Computed values

1. In2GaTe2Se [C2], I substituting for Se, 1 in 5: r2SCAN+D3(BJ)-ATM+SOC electronic density of states near the Fermi level (within about 0.4 eV) 0.358 states/eV per atom
2. MoIr3 [P63/mmc], Nb substituting for Mo, 16.7% Nb: DFT-PBEsol electronic density of states near the Fermi level (within about 0.4 eV) 0.572 states/eV per atom
3. rhombohedral Hf₂Ta₂V₃C₇ [R3̄m, no. 166], Zr_Ta, 16.7% Zr doping: r2SCAN+SOC electronic density of states near the Fermi level (within about 0.4 eV) 0.391 states/eV per atom
4. PbFCl-type cerium oxychloride [P4/nmm, no. 129]: DFT-PBEsol electronic density of states near the Fermi level (within about 0.4 eV) 2.294 states/eV per atom, spin polarization around the Fermi energy 87.27 %, highest spin moment of any atom 0.945 μB
5. rock-salt scandium monoselenide, Re_Sc, 12.5% Re doping: r2SCAN+SOC electronic density of states near the Fermi level (within about 0.4 eV) 0.461 states/eV per atom
6. tetragonal Sc₂Pd₂Ag [P4/mbm, no. 127]: r2SCAN+SOC electronic density of states near the Fermi level (within about 0.4 eV) 0.672 states/eV per atom
7. W2Cr2CN3 [P-6m2]: r2SCAN+SOC electronic density of states near the Fermi level (within about 0.4 eV) 0.556 states/eV per atom
8. rhombohedral TiW₂Mo₄Al [R3̄m, no. 166], Al_Ti[0], 32-site supercell: DFT-PBEsol electronic density of states near the Fermi level (within about 0.4 eV) 0.821 states/eV per atom
9. tetragonal Mg₂InBi [P4/mmm, no. 123], As_Bi, 1 in every 8 substituted: MS0 electronic density of states near the Fermi level (within about 0.4 eV) 0.378 states/eV per atom
10. triclinic V₂WSiGe₅ [P1, no. 1]: DFT-HSE06 electronic density of states near the Fermi level (within about 0.4 eV) 0.292 states/eV per atom, ΔH_mix relative to V₂WSi₆ (C222) and V₂WGe₆ (C222) 15.58 meV/atom
11. SrRh2O6 [P-31m]: DFT-HSE06 electronic density of states near the Fermi level (within about 0.4 eV) 0.272 states/eV per atom, spin polarization around the Fermi energy -100 %, highest spin moment of any atom 0.876 μB
12. Hf2Ta3Mo3C8 [P1], neutral Mo vacancy (site 1 of 3), 32-atom cell: DFT-PBEsol (remark: doubtful: the cells may differ in a second way, such as a distortion that only some of them made, so their differences needn't come from the stated change) electronic density of states near the Fermi level (within about 0.4 eV) 0.307 states/eV per atom
13. CaHfCu4Al2 [P-6m2], neutral Ca-on-Hf antisite, 32-atom cell: DFT-PBEsol electronic density of states near the Fermi level (within about 0.4 eV) 0.465 states/eV per atom
14. orthorhombic CoNi₂Cu₃Al₆ [Cmmm, no. 65], Cd_Al (8-fold site), 8.33% Cd doping: HSEsol electronic density of states near the Fermi level (within about 0.4 eV) 0.213 states/eV per atom, spin polarization around the Fermi energy -8.87 %, total magnetic moment per cell 2.417 μB, highest spin moment of any atom 1.325 μB
15. cubic Y₄Ir₇Ge₆ [Im3̄m, no. 229], Va_Ge[0], 34-site supercell: DFT-PBEsol electronic density of states near the Fermi level (within about 0.4 eV) 0.475 states/eV per atom
16. rutile ruthenium oxide, Mn_Ru, 1 in every 8 substituted: r2SCAN+rVV10 (remark: doubtful: the cells may be in different spin or electronic states, so their differences needn't come from the stated change) electronic density of states near the Fermi level (within about 0.4 eV) 0.429 states/eV per atom, total magnetic moment per cell 1.003 μB
17. hexagonal Ti₂SiN [P6₃/mmc, no. 194], N_Si[0], 32-site supercell: MVS electronic density of states near the Fermi level (within about 0.4 eV) 0.423 states/eV per atom
18. orthorhombic La₂Pd₃TiSn₄ [C222, no. 21], Bi_Sn (site 2 of 3), 1 in every 12 substituted: DFT-r2SCAN electronic density of states near the Fermi level (within about 0.4 eV) 0.508 states/eV per atom
19. trigonal ZnIr₂Sn₂ [P3̄m1, no. 164]: r2SCAN+SOC electronic density of states near the Fermi level (within about 0.4 eV) 0.392 states/eV per atom
20. IrO2 [P42/mnm], Cu substituting for Ir, 1 in 16: DFT-PBEsol electronic density of states near the Fermi level (within about 0.4 eV) 0.513 states/eV per atom, spin polarization around the Fermi energy -4.17 %, total magnetic moment per cell 1.377 μB, highest spin moment of any atom 0.572 μB
21. monoclinic Mg₂Au₄Sn [C2/m, no. 12], Ag_Au (next to 8 Au and 6 Mg), 1 in every 24 substituted: DFT-HSE06 (remark: doubtful) electronic density of states near the Fermi level (within about 0.4 eV) 0.256 states/eV per atom
22. tetragonal CuRh₂O₄ [I4₁/amd, no. 141], Se_O, 1 in every 16 substituted: DFT-HSE06 electronic density of states near the Fermi level (within about 0.4 eV) 0.046 states/eV per atom, spin polarization around the Fermi energy -46.75 %, total magnetic moment per cell 4 μB, highest spin moment of any atom 0.723 μB
23. tetragonal dihafnium silicide [I4/mcm, no. 140], Nb_Hf, 1 in every 16 substituted: DFT-PBEsol electronic density of states near the Fermi level (within about 0.4 eV) 0.447 states/eV per atom
24. rhombohedral ordered Ga₀.₆Al₀.₄P₀.₆Sb₀.₄ [R3m, no. 160], Se_Sb (next to 4 Ga), 1 in every 8 substituted: DFT-r2SCAN electronic density of states near the Fermi level (within about 0.4 eV) 0.160 states/eV per atom